We ran DFT-r2SCAN on the Cu-C pair (Cu on Ru's site and interstitial C) in Ru [P63/mmc] (96-site supercell, 4.48 Å apart, sharing 1 host neighbour, C beside 6 Ru) and found that its shortest carbon-ruthenium distance is 1.96 Å.